Simulation summary

| Formula | Space group | Case | Method | Remark | Result |
|---|---|---|---|---|---|
| NaCl-type barium telluride | - | -0.75% biaxial strain in the (001) plane | WC | - | energy relative to the unstrained structure 1.377 meV per atom; average in-plane normal stress (+ tensile, − compressive) -0.693 GPa |
| CaIn₂O₄ (calcium indate) | Cmcm, No. 63 | +1.5% biaxial strain in the (100) plane | r²SCAN | - | energy relative to the unstrained structure 5.733 meV per atom; average in-plane normal stress (+ tensile, − compressive) 4.755 GPa |
| chalcopyrite zinc tin arsenide | - | -0.5% biaxial strain in the (001) plane | LDA | - | energy relative to the unstrained structure 0.381 meV per atom; average in-plane normal stress (+ tensile, − compressive) -0.505 GPa |
| BeZnTe₂ | R3m, No. 160 | +4.5% biaxial strain in the (0001) plane | PBEsol | - | energy relative to the unstrained structure 33.04 meV per atom; average in-plane normal stress (+ tensile, − compressive) 4.435 GPa |
| alpha-antimony telluride | - | -1.6% uniaxial strain along [1-100] | r²SCAN+rVV10 | - | energy relative to the unstrained structure 1.554 meV per atom; σ_uniaxial (tensile > 0) -0.918 GPa |
| RbScGeCl₆ | P312, No. 149 | -0.75% biaxial strain in the (10-10) plane | PBEsol | - | energy relative to the unstrained structure 0.198 meV per atom; average in-plane normal stress (+ tensile, − compressive) -0.138 GPa |
| TiPtSi | F4̄3m, No. 216 | +1% biaxial strain in the (110) plane | PET-MAD-S 1.6 (machine-learned potential) | - | energy relative to the unstrained structure 3.330 meV per atom; average in-plane normal stress (+ tensile, − compressive) 3.040 GPa |
| delafossite AgAlO2 | R-3m | -1.6% biaxial strain in the (0001) plane | r²SCAN | - | energy relative to the unstrained structure 7.587 meV per atom; average in-plane normal stress (+ tensile, − compressive) -6.830 GPa |
| SnMgSe₂ | P6₃mc, No. 186 | -0.8% uniaxial strain along [1-100] | rVV10 | - | energy relative to the unstrained structure 0.185 meV per atom; σ_uniaxial (tensile > 0) -0.254 GPa |
| Th₂N₂Se | P3̄m1, No. 164 | -2% uniaxial strain along [1-100] | PET-OMat-S (machine-learned potential) | - | energy relative to the unstrained structure 3.456 meV per atom; σ_uniaxial (tensile > 0) -2.685 GPa |
| γ-indium monoselenide | R3m, No. 160 | -1.5% uniaxial strain along [1-100] | PBEsol+D3 | - | energy relative to the unstrained structure 1.086 meV per atom; σ_uniaxial (tensile > 0) -0.820 GPa |
| Sc₄Se₃STe₂ | C2, No. 5 | +1% biaxial strain in the (010) plane | PET-MAD-S 1.6+D3(BJ) (machine-learned potential) | - | energy relative to the unstrained structure 2.020 meV per atom; average in-plane normal stress (+ tensile, − compressive) 1.228 GPa |
| Fe₂Si (diiron silicide) | P3̄m1, No. 164 | +0.75% shear strain between [0001] and [11-20] | HSE06 | doubtful | energy relative to the unstrained structure -0.628 meV per atom; σ_shear -2.740 GPa |
| Na₂Bi₂O₂SSe | P4mm, No. 99 | -1.5% uniaxial strain along [001] | PET-OMAD-S+D3(BJ) (machine-learned potential) | - | energy relative to the unstrained structure 0.990 meV per atom; σ_uniaxial (tensile > 0) -1.141 GPa |
| Bi₂S₂Se | R3̄m, No. 166 | +1.6% uniaxial strain along [1-100], other dimensions held | rVV10 | - | energy relative to the unstrained structure 1.874 meV per atom; σ_uniaxial (tensile > 0) 1.327 GPa |
| Sr2CdO3 | Imm2 | +0.8% biaxial strain in the (001) plane | SevenNet-l3i5 (machine-learned potential) | - | energy relative to the unstrained structure 1.085 meV per atom; average in-plane normal stress (+ tensile, − compressive) 1.305 GPa |
| MgCdSeS | Pmm2 | -2.25% biaxial strain in the (001) plane | r²SCAN+D4 | - | energy relative to the unstrained structure 9.756 meV per atom; average in-plane normal stress (+ tensile, − compressive) -3.524 GPa |
| RbLi₂YCl₆ | R3̄, No. 148 | +5.4% shear strain between [0001] and [1-100] | PET-OMAD-S (machine-learned potential) | - | energy relative to the unstrained structure 1.392 meV per atom; σ_shear 0.287 GPa |
| Ba₆SrCa₂Zn₃ | Cmm2, No. 35 | +1.5% biaxial strain in the (001) plane | PBEsol | doubtful | energy relative to the unstrained structure 1.771 meV per atom |
| SrBeSbH | P3m1 | +3% uniaxial strain along [0001], other dimensions held | r²SCAN+rVV10 | - | energy relative to the unstrained structure 4.249 meV per atom; σ_uniaxial (tensile > 0) 2.416 GPa |
| ScBiO₃ | Cc, No. 9 | +3% biaxial strain in the (001) plane, other dimensions held | PBEsol | - | energy relative to the unstrained structure 14.43 meV per atom; average in-plane normal stress (+ tensile, − compressive) 5.375 GPa |
| SnSi3 | P-4m2 | +3% uniaxial strain along [100] | PBEsol | - | energy relative to the unstrained structure 7.457 meV per atom; σ_uniaxial (tensile > 0) 3.432 GPa |
| pyrite-type tin dioxide | - | +1% uniaxial strain along [111] | PBEsol | - | energy relative to the unstrained structure 0.971 meV per atom; σ_uniaxial (tensile > 0) 2.795 GPa |
| Mg₂SSe | P4̄m2, No. 115 | +2.4% uniaxial strain along [001] | PET-MAD-S 1.6 (machine-learned potential) | - | energy relative to the unstrained structure 1.417 meV per atom; σ_uniaxial (tensile > 0) 0.794 GPa |
| B₂NP | P3m1, No. 156 | +1% biaxial strain in the (10-10) plane | PET-OMAD-S (machine-learned potential) | - | energy relative to the unstrained structure 3.044 meV per atom; average in-plane normal stress (+ tensile, − compressive) 5.474 GPa |
| Ga₂S₂Te | Cc, No. 9 | +1.5% uniaxial strain along [100] | r²SCAN | - | energy relative to the unstrained structure 0.889 meV per atom; σ_uniaxial (tensile > 0) 0.717 GPa |
| Cs2AgCl7 | I4/mmm | +2.4% uniaxial strain along [001], other dimensions held | r²SCAN | - | energy relative to the unstrained structure 1.875 meV per atom; σ_uniaxial (tensile > 0) 0.762 GPa |
| AuSiAs | R3m | -3% uniaxial strain along [11-20] | PBEsol | - | energy relative to the unstrained structure 6.295 meV per atom; σ_uniaxial (tensile > 0) -3.115 GPa |
| LaAuSn | P63mc | -2% biaxial strain in the (0001) plane | HSE06 | - | energy relative to the unstrained structure 10.17 meV per atom; average in-plane normal stress (+ tensile, − compressive) -3.057 GPa |
| GeSi₅ | I4̄m2, No. 119 | -2.4% uniaxial strain along [001], other dimensions held | GFN1-xTB (tight binding) | - | energy relative to the unstrained structure 5.155 meV per atom; σ_uniaxial (tensile > 0) -3.127 GPa |
| MgTiCuZn | F4̄3m, No. 216 | +1% biaxial strain in the (110) plane | SevenNet-l3i5 (machine-learned potential) | - | energy relative to the unstrained structure 1.496 meV per atom; average in-plane normal stress (+ tensile, − compressive) 1.518 GPa |
| Ni₈Sn | I4/mmm, No. 139 | -1.5% biaxial strain in the (001) plane | SevenNet-l3i5 (machine-learned potential) | - | energy relative to the unstrained structure 3.390 meV per atom; average in-plane normal stress (+ tensile, − compressive) -3.197 GPa |